Task: estimate the r2SCAN + T-matrix and Boltzmann transport result for Nb on C's site in 3C-SiC in F-43m (charge +1, Nb relaxed off the site, no free-carrier scattering, 1e20 defects/cm³) (remark: this method missed its lab check on dopants that give free carriers; the defect's scattering is probably a little low; may not be converged in the phonon mesh).
Answer: lattice thermal conductivity κL at 300 K including only the force-constant perturbation of the defect 224 W/(m·K)